Computed values

rev-vdW-DF2 run on ReMo3Te8 (#44) finished: density of states within about 0.4 eV of the Fermi level = 0.240 states/eV per atom
DFT (PBEsol) run on HfTi2VS8 (P2/m) finished: density of states within about 0.4 eV of the Fermi level = 0.341 states/eV per atom, spin polarisation near the Fermi level = 41.85 %, largest spin moment on one atom = 0.711 μB
DFT (PBE) run on Sr4V3O10 (I4/mmm) finished: density of states within about 0.4 eV of the Fermi level = 0.328 states/eV per atom, spin polarisation near the Fermi level = 23.82 %, largest spin moment on one atom = 0.434 μB
DFT (PBEsol) run on In3Cu5O4 (Pm), at 6 GPa finished: density of states within about 0.4 eV of the Fermi level = 0.205 states/eV per atom
DFT (PBEsol) run on VNbO4 (#113), ferromagnetic (100) sheets with alternating magnetization (remark: doubtful) finished: density of states within about 0.4 eV of the Fermi level = 0.561 states/eV per atom
DFT (PBEsol) run on Co3Al2GeO8 (#44) (remark: doubtful) finished: density of states within about 0.4 eV of the Fermi level = 0.428 states/eV per atom, spin polarisation near the Fermi level = -4.75 %
optB88-vdW run on Re4STe7 (#8) finished: density of states within about 0.4 eV of the Fermi level = 0.381 states/eV per atom
DFT (PBE) run on PbGe2SnTe5 (#156), ordering with P3m1 symmetry, 10% of pairs unlike finished: density of states within about 0.4 eV of the Fermi level = 0.522 states/eV per atom
DFT (PBEsol) run on Ta3AlC2 MAX phase, +3.6% (0001) biaxial strain finished: density of states within about 0.4 eV of the Fermi level = 0.319 states/eV per atom, energy relative to the unstrained cell = 43.91 meV/atom, mean in-plane stress, positive in tension = 13.62 GPa
r2SCAN meta-GGA run on Hf2TaNbC4 (#12), +3.38% shear deformation between [010] and [100] finished: density of states within about 0.4 eV of the Fermi level = 0.277 states/eV per atom, energy relative to the unstrained cell = 9.322 meV/atom, shear stress = 7.542 GPa
r2SCAN+rVV10 run on GePtS2Se2 (#156), +3% (0001) biaxial strain (remark: doubtful: the average over energy may be far from the value at the Fermi level itself, and can even change the other way) finished: density of states within about 0.4 eV of the Fermi level = 0.161 states/eV per atom
DFT (PBE) run on Pd2NI (#77) finished: density of states within about 0.4 eV of the Fermi level = 0.707 states/eV per atom